At the HSE level, Te on Si's site next to Te on Si's site in diamond cubic Si [Fd-3m] (charge +1, spin 1/2, about C3v symmetry, nucleus: Si with 4 Si at 2.35 to 2.36 Å, 4.49 Å from the atom with the most spin, mean of 3 alike) (remark: probably depends on the cell's size; the isotropic part lacks core polarization) shows a smallest-magnitude principal value of the ²⁹Si hyperfine tensor of -18.0 MHz, a middle principal silicon-29 HFC value by magnitude of -18.1 MHz and a ²⁹Si HF tensor principal value A_ii (largest in magnitude) of -18.8 MHz.
According to HSE, Ag_Si in 3C-silicon carbide (3C polytype, charge +1, spin 1, about C3v symmetry, nucleus: Si with 4 C at 1.85 to 1.88 Å, 1.85 Å from the atom with the most spin, mean of 6 alike) (remark: the isotropic part lacks core polarization) has a smallest-magnitude principal value of the ²⁹Si hyperfine tensor of 8.51 MHz, a middle principal silicon-29 HFC value by magnitude of 9.36 MHz and a ²⁹Si HF tensor principal value A_ii (largest in magnitude) of 9.79 MHz.